First-principles data

| compound | theory | result |
|---|---|---|
| oxygen on a monolayer of Co on Rh(111) at -4% strain | BEEF-vdW (Quantum ESPRESSO) | adsorption energy of atomic oxygen at 1/4 monolayer coverage -2.63 eV; differential O adsorption energy from 1/4 to 1/2 ML -1.85 eV; incremental adsorption energy of O from 1/2 to 1 ML coverage -1.33 eV; work function at 1/4 ML relative to the clean surface 0.68 eV |
| substitutional Se on the Si site (site 4, 4 Ti and 2 Ge neighbors) in the amorphous Ti0.50(Si,Ge)0.50 contact film on Si0.5Ge0.5 (sample 14) | DFT-r2SCAN | extra volume due to the impurity atom 5.37 Å³; residual energy after dopant removal 0.00085 eV; residual volume change after dopant removal (absolute value) 0.013 Å³ |
| Rn migration along the O-Si⁴⁺-O path in amorphous SiO2 (model C, around site 60, Si-O-Si angles 131° and 129°) | PET-MAD (a learned potential) | E_f (relative to the atom in c-Si) -7.20 eV; E_final − E_initial for the jump 0.00201 eV |
| Ru (10-13) GB with S at both interstitial site 2 and the large-volume substitutional site | PET-MAD (a learned potential) | grain boundary segregation energy per defect -0.458 eV; specific grain-boundary energy -0.0361 J/m²; grain boundary excess volume 1.30 Å |
| pathway for Al(OH) insertion into the H3Si-NH2 bond | OrbMol (a learned potential, on PBE0 structures) | complex binding energy 27.39 kJ/mol; activation barrier for insertion 75.34 kJ/mol; ΔrE -107.42 kJ/mol |
| substitutional B on Si site 2 of plane 5, with 4 Si nearest neighbors, in sample 1 of an amorphous Ti0.50Si0.50 contact to Si | r2SCAN (VASP, relaxed) | dopant segregation energy referenced to the bulk -0.509 eV; electron SBH shift 0.850 eV; extra volume due to the impurity atom -11.7 Å³ |
| Na hopping along O-Pb(for Si⁴⁺)-O in amorphous SiO2, model D (around 16: Si-O-Si 115° and 123°) | PET-MAD (a learned potential) | E_f (relative to the atom in c-Si) -4.74 eV; E_final − E_initial for the jump 0.231 eV |
| Sb for Si in the film (site 10, with 6 Ti, 1 Ge and 1 Si as neighbours) at a contact of amorphous Ti0.33(Si,Ge)0.67 on Si0.5Ge0.5, sample 1 | r2SCAN (VASP, relaxed) | dopant segregation energy referenced to the bulk -0.417 eV; electron SBH shift -0.148 eV; extra volume due to the impurity atom 15.7 Å³ |
| Ru bicrystal boundary on (11-23) | r2SCAN (our DFT code, on a learned potential's structure) | RA product 0.6171 fΩ m² |
| a Σ11(113) grain boundary in Mo with C in hole 3 | LDA (CP2K, unrelaxed, minimal basis) | RA product 0.5115 fΩ m² |
| a (10-15) grain boundary in Ru with C in hole 1 and S for its roomy atom | PET-MAD (a learned potential) | grain boundary segregation energy per defect -0.864 eV; specific grain-boundary energy 0.834 J/m²; grain boundary excess volume 0.741 Å |
| N diffusion hop along (CH2)_O–Si⁴⁺–(CH2)_O in Si(110)/SiO2 interface model A at a strain of -1.2% (around site 4, ∠Si–O–Si = 128° and 177°) | PET-MAD (a learned potential) | E_final − E_initial for the jump 0.409 eV; migration energy barrier 1.73 eV |
| O hopping along Si²⁺-O-Si⁴⁺ at a Si(001)/SiO2 interface, model B (across 22: Si-O-Si 151°) | PET-MAD (a learned potential) | E_f (relative to the atom in c-Si) 4.07 eV; migration energy barrier 0.802 eV |
| pathway for SiH(OH) insertion into the H3Si-SiH2Cl bond | OrbMol (a learned potential, on PBE0 structures) | activation barrier for insertion 24.47 kJ/mol; ΔrE -157.47 kJ/mol; triplet energy of the inserting species relative to its singlet 178.46 kJ/mol |
| B-for-Ge substitution at plane 4, site 3 (3 Ge + 1 Si coordination) in a-Ti0.50(Si,Ge)0.50-on-Si0.5Ge0.5 contact sample 3 | DFT-r2SCAN | extra volume due to the impurity atom -15.9 Å³; residual energy after dopant removal 0.0021 eV; residual volume change after dopant removal (absolute value) 1.1 Å³ |
| C hopping along O-Si⁴⁺-O at a thick Si(001)/SiO2 interface, model A (around 18: Si-O-Si 136° and 129°) at +0.7% strain | PET-MAD (a learned potential) | E_f (relative to the atom in c-Si) 5.18 eV; migration energy barrier 1.62 eV |